DFT results

La₂MnNbO₆ (P2₁/c) by r²SCAN -> incompressibility 157 GPa
Si₅O(AsO₄)₆ (R-3) by LDA -> formation enthalpy -2.09 eV atom⁻¹
NaMo₃Se₃ (P6₃/m), (11-20) face by r²SCAN+rVV10 -> surface energy per unit area 0.36 J m-2
Cu₁₂Ga (R-3) by r²SCAN -> volume per atom 11.6 Å^3/atom
Ac₂NTe (P4/nmm) by r²SCAN -> incompressibility 56 GPa
Ba2Sb2O7 (Imma) by r²SCAN -> formation enthalpy -2.24 eV atom⁻¹
Hf₁₁N₁₅ (C2/m), (201) face by r²SCAN -> surface energy per unit area 1.51 J m-2
Ta₃Nb (Fm-3m), (111) face by r²SCAN+rVV10 -> surface energy per unit area 3.11 J m-2
chalcopyrite CuAlS₂ (I-42d) by r²SCAN+rVV10 -> formation enthalpy -0.97 eV atom⁻¹
NiGaSi (R-3m) by r²SCAN -> formation enthalpy -0.38 eV atom⁻¹
NiFe₅O₉ (P-1) by r²SCAN+U -> max. atomic moment 3.88 μ_B, magnetization 0.47 T, FM stabilisation energy against the most favourable competing order -169 meV per magnetic atom
KNb₂₄C₁₂O₈ (P-3m1) by r²SCAN -> G-modulus 53 GPa, E 136 GPa
VO(AsO4)·2H2O (Pc), (010) surface by r²SCAN+rVV10 -> ionisation potential from a semi-local functional 8.45 eV, semilocal electron affinity χ = E_vac − EC 5.86 eV
NaGeS₂ (P-1) by r²SCAN -> computed bandgap 2.22 eV
Pd₂Cu₁₂AgAu₉ (P4mm) by r²SCAN -> incompressibility 155 GPa
Co3Ni4 (I4/mmm) by r²SCAN -> incompressibility 222 GPa
Sr2CoGeO6 (P4/mmm) by r²SCAN -> ρ 6.08 g/cm^3, decomposition energy ΔEd (compound minus competing phases) 105 meV atom⁻¹, cohesive energy per atom 5.10 eV atom⁻¹, N(EF) 0.27 per eV per atom
Sc₄SbSe₂ (Cmcm) by r²SCAN -> volume per atom 22.3 Å^3/atom
SrSn₂Bi (P4/mmm), (111) face by r²SCAN+rVV10 -> workfunction 3.82 eV
MgTe₂O₅ (Pbcn) by r²SCAN+rVV10 -> incompressibility 69 GPa
B2 OsSi by r²SCAN+rVV10 -> formation enthalpy -0.36 eV atom⁻¹; vs experiment: OsSi (P213): formation enthalpy = -65.2 kJ/mol (298 K)
KWO₃ (P6₃/mmc) by r²SCAN+rVV10 -> incompressibility 163 GPa
O1-CoO₂ by r²SCAN+U -> total magnetic moment per atom 0.00 Bohr magnetons per atom
Sc5Zr2Ta3Os10 (I4/mmm), (116) surface by r²SCAN -> workfunction 4.05 eV
LiGaGeSiN4 (Pc) by r²SCAN -> formation enthalpy -0.81 eV atom⁻¹
NaCaBiMoO6 (P21) by r²SCAN -> ρ 5.93 g/cm^3, decomposition energy ΔEd (compound minus competing phases) 72 meV atom⁻¹, cohesive energy per atom 5.01 eV atom⁻¹
Ag₂Cd₇S₈ (I-4m2), (301) face by r²SCAN+rVV10 -> surface energy per unit area 0.61 J m-2
Sc₃O (P-3m1) by SCAN -> volume per atom 18.5 Å^3/atom
ScNi4Ge (F-43m), (111) surface, no spin by r²SCAN -> surface energy per unit area 1.56 J m-2
TaWGaB₂ (Pmmn), (001) face by r²SCAN (remark: on (001), next to Ga) -> Ea(H₂O* dissociation, r2SCAN) 0.41 eV, H₂O dissociation TS energy (r2SCAN) -0.07 eV, adsorption energy ΔE_ads of H₂O dissociated into neighboring fragments, calculated with r2SCAN -1.26 eV
baddeleyite-type TiO₂ (P2₁/c), (11-1) face by r²SCAN -> surface energy per unit area 1.02 J m-2; vs experiment: TiO2 (rutile, P42/mnm): mean surface energy = 2.2 J/m² (surface enthalpy)
Ti₃V₂N₆ (P2₁/m) by r²SCAN -> computed bandgap 0.00 eV